Simulation summary

Formula	Space group	Functional	Volume [Å³/atom]
CdNi2Zr	#123	GAM	16.6